Simulation summary

Crystal, Space group, Case, Method, DOS near EF (about ±0.4 eV) [states/eV per atom]
cubic PdGeTe, "P2₁3, cubic", "neutral Ge antisite on the Te site (Ge(Te)), supercell size: 24 atoms", rev-vdW-DF2, 0.374
Sc3Au2Al4, C2/m, -, r2SCAN-L, 0.567
ScNi2Zn, P4/mmm, -, OFR2, 0.442
tetragonal AlIn₂Zr, "I4/mmm, tetragonal", -, r2SCAN, 0.324